Simulation summary

[a mean-field microkinetic model on rev-vdW-DF2 (worse than guessing on published processes)] Co thermal ALD process CoCl2/1,3-cyclohexadiene on Co(0001), doses: 10 Pa for 2 s then 100 Pa for 10 s, with 5 s purges, chd: 1,3-cyclohexadiene (remark: this model missed its lab check; growth may be false or begin too cold, as the functionals may put it too far downhill; saturation is unsure, as dense layers rebuild the surface; no growth of Co, with solid CoCl2 favoured; growth may be false, as a reactant would probably just condense): net per-cycle Co growth at 200 °C = 0.00 atoms/nm²
[r²SCAN ΔSCF on r²SCAN+rVV10 geometries] bare (100)-oriented germanium surface with asymmetric dimers in a primitive (2×2) pattern, F atom (bonded to C; F-C 1.37 Å; one of 4 alike) of intact adsorbed hexafluorobutadiene, at a coverage of 0.78/nm² (remark: its lab check passed, but had no case like this): F 1s BE (vs. E_vac of the adsorbate-free surface, one-point calibration to experiment) = 691.14 eV
[PBEsol on HSE06 geometries] monoclinic ZrO2, pair made of Ge at the Zr position and an O interstitial, charge +1, spin 1/2, about C1 symmetry, nucleus: O with 1 O at 1.32 Å and 2 Zr at 2.21 to 2.84 Å, part of the defect and with the most spin (remark: the sign means little, as η is near 1): ¹⁷O quadrupolar coupling constant CQ = -14.1 MHz
[DD-r²SCAN] diamond cubic Si in Fd-3m, Al on Si's site next to Se on Si's site, net spin 0 μB at charge +1 and 1 μB at charge 0 (remark: such values missed their lab check): lattice relaxation energy in charge state +1, starting from the relaxed structure of charge state 0 = 0.05 eV, dimensionless Huang–Rhys coupling constant S for the defect relaxing in charge state +1 from its charge 0 geometry = 2.4, effective phonon energy at charge +1, +1/0 configuration coordinate = 22 meV, lattice relaxation energy in charge state 0, starting from the relaxed structure of charge state +1 = 0.05 eV, dimensionless Huang–Rhys coupling constant S for the defect relaxing in charge state 0 from its charge +1 geometry = 2.2, effective phonon energy at charge 0, +1/0 configuration coordinate = 21 meV
[RPBE on r²SCAN+rVV10 geometries] zero-bias MIM junction of FE Hf0.5Zr0.5O2(001) (Pca2_1) with Mo(110) on both sides, 8 cation planes thick, ordered alloy, bcc Mo strained to fit the film, abrupt single-domain model, polarization counted from cubic fluorite, with 1 O added for each outermost cation at its top interface, polarized away from the top interface (remark: not checked against measurements): E⊥ in the film (normal to the film plane, negative if opposing P) = -2.0 MV/cm
[G0W0@ωB97X-D3(BJ)//ωB97X-D3(BJ)] gaseous TaEtCl3, name: trichloro(ethyl)tantalum (remark: not checked against measurements): ionization energy of occupied level 13, counted from the highest, degenerate levels grouped = 15.7 eV, ionization energy of occupied level 14, counted from the highest, degenerate levels grouped = 20.4 eV, ionization energy of occupied level 15, counted from the highest, degenerate levels grouped = 24.2 eV, ionization energy of occupied level 16, counted from the highest, degenerate levels grouped = 24.8 eV, ionization energy of occupied level 17, counted from the highest, degenerate levels grouped = 25.1 eV
[r2SCAN] a-InZnO (In:Zn = 1:3), O atom (bonded to 4 Zn at 1.94 to 2.05 Å), quenched sample no. 5, free of defects (remark: such values missed their lab check; a learned potential made the glass; the sign means little, as η is near 1): C_Q(¹⁷O) = -2.31 MHz, EFG asymmetry parameter η = 0.94
[r²SCAN-D4//ωB97X-D3(BJ)] the gas-phase silylation Co(CH2CHCH2)(CO)3 + Si2Cl6 → Co(SiCl3)(CO)3 + SiCl3CH2CHCH2 (remark: not checked against measurements; an atom bridges the metal and another atom in the product): H(products) − H(reactants) at 298 K = 7.5 kJ/mol
[rev-vdW-DF2] reaction 1/2 [ScCl3]2(g) + 5/2 SiH2I2(g) → ScSi(s) + 3/2 SiCl2(g) + 5/2 H2(g) + 5 I(g) (remark: this method missed its lab check, putting depositions too far uphill): ZPE-uncorrected reaction energy (electronic energies only) = 12.05 eV, ΔrG at 200 °C, pi = 1 bar for every gas = 8.90 eV, ΔrG at 300 °C, pi = 1 bar for every gas = 8.27 eV, ΔrG at 400 °C, pi = 1 bar for every gas = 7.64 eV
[RPBE//rev-vdW-DF2] Al(CH3CH(CH2)CH3)(CH2CHCH2)* → Al(CH2CHCH2)* + CH3CH(CH2)CH3* on the Al-terminated NiAl(100) surface (remark: this method puts whole depositions too far uphill): energy change of the surface reaction, each species adsorbed on its own = 0.06 eV
[RPBE] a single Au adatom on Pt(100) (remark: the same calculation in r2SCAN+rVV10 missed its lab check on barriers): hopping barrier along the easiest diffusion direction = 0.508 eV, exchange-mechanism migration barrier of the adatom at the surface = 0.558 eV
[PBEsol ΔSCF on r²SCAN+rVV10 geometries] clean c-TaN(100) with a distorted structure, C atom (bonded to 3 H and N; C-N 1.44 Å; one of 7 alike) of intact adsorbed Sn(NMe2)4, at a coverage of 0.65/nm² (remark: its lab check passed, but had no case like this; the thin slab distorts; the surface is metastable, as it has a lower form; the slab is probably too thin, so it may be 0.4 eV off; at best metastable, as a reacted form is lower): BE(C 1s) relative to the Fermi edge with single-line experimental calibration = 286.17 eV
[RPBE-D3//r²SCAN+rVV10] SiMe3(NHSiMe3) adsorbed on fluorinated rutile SnO2(110), with 4.7 terminal F and 4.7 bridging F per nm², adsorbed as the whole molecule, 0.78 per square nanometre (remark: not checked against measurements; the gap nearly closes, so it's sensitive to the cell and method; depends on the slab's thickness): E_slab+ads − E_slab − E_ads,free = -1.17 eV
[optB88-vdW//rev-vdW-DF2] Al(Me-amd)I adsorbed on Al/Cu-terminated θ-CuAl2(101), Me-amd: N,N'-dimethylacetamidinate (remark: the same calculation in rev-vdW-DF2 missed its lab check): energy of formation from Al(s), CH4(g), NH3(g), HI(g) and H2(g) = 0.74 eV
[r²SCAN on HSE06 geometries] α-Al2O3 in R-3c, Ru on Al's site, charge +1, spin 1, about C1 symmetry, nucleus: Al with 6 O at 1.83 to 2.00 Å, 2.85 Å from the atom with the most spin: ²⁷Al nuclear quadrupole coupling constant (NQCC) = -2.28 MHz, net spin within the atom's Voronoi cell = 0.002 electrons
[r2SCAN] sphalerite ZnSe, Ga at the Zn position, charge state +1: separation between the gallium atom and each of its 4 nearest selenium atoms = 2.43 Å, radial force constant kr between Ga and each of its 4 nearest Se neighbours = 5.4 eV/Å²
[rev-vdW-DF2] CH3NCH adsorbed on Al-terminated D023-ZrAl3(110): q_ads (Bader) = -0.99 e, work function change upon adsorption at one adsorbate per 1.47 nm² = -0.45 eV, highest harmonic wavenumber of the adsorbate = 3014 cm-1
[PBEsol + SOC + Landauer transport] Ti at the Σ9 (221)[1-10] symmetric tilt boundary in face-centred cubic Ir, replacing Ir, 4.51 solute atoms per nm² (remark: the same calculation in r2SCAN missed its lab check on pure metals' clean boundaries; may not be converged): additional specific resistance due to the solute = 0.282 fΩ m², Sharvin-corrected specific resistance = 0.954 fΩ m², electron reflection coefficient R (mean) = 64.1 %, G/A (Landauer) = 0.6721 ×10¹⁵ S/m²
[HSE06] rock-salt MgO, pair made of Sc at the Mg position and a Mg-site vacancy, charge 0, spin 1/2, about Cs symmetry, nucleus: O with 5 Mg at 2.00 to 2.06 Å, 3.06 Å from the atom with the most spin, mean of 2 alike (remark: HSE06, which gave the structure, may spread the hole too far): Np↑ − Np↓ in the atom's PAW sphere = 0.028 electrons
[CCSD(T)//ωB97X-D3(BJ)] gas-phase dissociative ionization e⁻ + TeMe(OtBu) → TeMe + OtBu⁺ (rearranged) + 2 e⁻ (remark: not checked against measurements): thermochemical reaction threshold ΔE(0 K) = 8.22 eV
[HSE06] hexagonal La2O3, C at the O position, M_tot = 0 μ_B at q = +6, M_tot = 1 μ_B at q = +5, metastable state at q = +6 (remark: one charge is never the lowest (negative U); an unsure charge correction): configuration coordinate displacement ΔQ for the +6/+5 transition = 3.23 amu^½ Å, largest single-atom relaxation between charge states +6 and +5 = 0.38 Å
[HSE06 on r²SCAN geometries] a-InGaO (In:Ga = 1:2), O atom (bonded to 1 In and 2 Ga at 1.86 to 2.26 Å), quenched sample no. 3, free of defects (remark: such values missed their lab check; a learned potential made the glass): C_Q(¹⁷O) = 5.65 MHz
[HSE06] monoclinic HfO2, pair made of Ca at the Hf position and Cu at an interstitial site, charge 0, spin 1/2, about C1 symmetry, nucleus: O with 1 Cu at 1.90 Å, 2 Hf at 2.05 to 2.13 Å and 1 Ca at 2.32 Å, 1.9 Å from the atom with the most spin: Np↑ − Np↓ in the atom's PAW sphere = 0.074 electrons
[r2SCAN] Nb in Im-3m, #229, free-standing (110) nanofilm (thickness 0.7 nm), 3 atomic planes, ordered array of 6.4 N adatoms per nm² on the upper surface, at 300 K, current flow in the [1-1-1] direction, resolved by projecting onto atom-centered spheres: relative contribution of adsorbed nitrogen to the ballistic conductance = 1.4 %, fraction of the ballistic conductance carried by layer 1 from the top = 33.0 %, fraction of the ballistic conductance carried by layer 2 from the top = 22.3 %, fraction of the ballistic conductance carried by layer 3 from the top = 43.3 %
[optB86b-vdW] a bilayer of HfSSe (Se-Hf-S from the bottom) on ZrS2 in AbC BcA stacking, sites lettered from the bottom, anions in capitals, strained to a common lattice (remark: not checked against measurements): potential step ΔV (upper minus lower vacuum) = 57.0 mV, interlayer shear frequency ωS in the rigid-layer model = 11.0 cm-1, rigid-layer breathing mode frequency = 33.6 cm-1
[r²SCAN+rVV10] InSb(110) clean surface, neutral As atom on Sb's site, 1.80 nm² supercell: mean As–host bond length ⟨d⟩ at a site in the outermost atomic layer = 2.64 Å, bond length averaged over all bonds from a second-atomic-layer As atom to the host lattice = 2.67 Å, average bond length between As in the third atomic layer and its host neighbors = 2.69 Å, mean host–As bond length, layer 4 = 2.67 Å, mean distance from arsenic in the sixth atomic layer to its bonded host neighbours = 2.67 Å
[HSE06] 4H-SiC, Os at the Si position, 4H polytype, charge +2, spin 1, on the quasi-cubic site of Si, about C3v symmetry, nucleus: C with 3 Si at 1.92 to 1.94 Å and 1 Os at 1.94 Å, 1.94 Å from the atom with the most spin, mean of 3 alike: ¹³C hyperfine A-tensor eigenvalue closest to zero = -7.24 MHz, intermediate-magnitude principal value of the ¹³C hyperfine tensor = -8.16 MHz, A(¹³C) principal value (largest in magnitude) = -14.0 MHz, part of the ¹³C hyperfine constant a_iso due to core-electron spin polarization = -2.54 MHz
[ωB97M-V/SMD//B3LYP-D4] aqueous cleavage of the Si-O bond of Si(OH)3-OH by water (helped by NH4⁺), associative attack at 1 molar etchant, with 3 more water molecules included explicitly (remark: this method missed its lab check; the change with temperature is unreliable): ΔG‡ at 80 °C (maximum rise in G from the reactants or any prior minimum) = 103.6 kJ/mol, base-10 logarithm of the per-bond Eyring rate in s⁻¹ at 80 °C and an etchant concentration of 1 mol L⁻¹ = -2.5
[PBE0-D3(BJ)/SMD//B3LYP-D4] In-N bond cleavage of In(NH2)2(NH3)-NHIn(NH2)2(NH3) by aqueous H2O2 on a path conserving the O-O bond of H2O2, with In(NH2)2(NH3)-NHIn(NH2)2(NH3) a cluster model of InN, explicit solvation by 3 further H2O, 1 mol dm⁻³ etchant, mechanism in which the metal first coordinates the new ligand (remark: this method missed its lab check; the change with temperature is unreliable; the metal has fewer neighbors than in many solids, so may react far more easily than its film; the metal may hold too few waters; ωB97M-V's barriers on metals are below measured ones; forms with a further bridge, which can be much lower, were left out): base-10 logarithm of the per-bond Eyring rate in s⁻¹ at 80 °C and an etchant concentration of 1 mol L⁻¹ = 6.4
[r²SCAN+rVV10] non-crystalline MgSiO3, reaction Mg-O + NH3 → Mg-NH2 + H-O of one molecule with one Mg-O bond, for cleavage of one typical Mg–O bond of length 2.09 Å, Mg center bound to 5 O, departing O bound to 1 Si and 3 Mg, angles at O of 91°, 95° and 104° to the bond (remark: a learned potential made the glass; other bonds change too; rough, as the saddle's unstable mode wasn't resolved; a higher saddle may lie on the way): ZPE(TS) − ZPE(free gas) − ZPE(empty glass) = 0.13 eV
[HSE06 on r²SCAN geometries] amorphous In-Zn oxide (In:Zn = 1:5), Zn atom (bonded to 3 O; 3.05 Å from the defect) at an O vacancy (charge 0; the missing O was bonded to 1 In and 3 Zn; nearest metals Zn at 1.7 Å, Zn at 1.9 Å, Zn at 2.0 Å, In at 2.6 Å and Zn at 3.1 Å) (remark: such values missed their lab check; a learned potential made the glass; it may ionize in a larger cell): ⁶⁷Zn quadrupole coupling C_Q (eQV_zz/h) = 50.8 MHz
[r²SCAN+rVV10] non-crystalline CaMgSi2O6, reaction Mg-O + HF → Mg-F + H-O of one molecule with one Mg-O bond, one representative 2.14 Å Mg–O bond, attacked Mg bonded to 4 O, leaving O bonded to 1 Si and 3 Mg at 88°, 116° and 133° to the bond, product state (remark: a learned potential made the glass; other bonds change too; the molecule falls apart with no barrier): separation between the Mg under attack and the departing O = 3.17 Å, interatomic distance from the attacked Mg center to the F of the reacting molecule = 1.92 Å, internuclear distance r from the transferred H to the F of the attacking molecule = 2.56 Å, d(O_leaving–H_transferred) = 0.99 Å